{"compound": "Ti5Ge3", "space_group": "#193", "system": "vanadium atom occupying a Ge lattice site, 1 of 12 replaced", "method": "r2SCAN", "substitution energy E_sub [eV]": 2.64}
{"compound": "Sc4SiTe3", "space_group": "#139", "method": "MACE-MPA-0 (machine-learned potential)", "polycrystalline shear modulus in the Voigt-Reuss-Hill approximation [GPa]": 39.10, "VRH Young's modulus [GPa]": 97.09, "elastic stiffness c11 [GPa]": 152.8, "elastic stiffness c12 [GPa]": 20.38, "elastic stiffness c13 [GPa]": 22.60, "elastic stiffness c33 [GPa]": 127.9}